Calculated properties

Q: What does r²SCAN give for amorphous Ta40W35Si25 (spin polarization off, neighbour list from summed covalent radii with a 0.45 Å margin) (remark: a learned potential made the glass)?
A: The partial coordination number of Si around Si is 0.35, the average CN of Ta around Si is 5.43, the average CN of W around Si is 3.55, the average CN of Si around Ta is 3.39, the partial coordination number of Ta around Ta is 5.65 and the average CN of W around Ta is 5.48.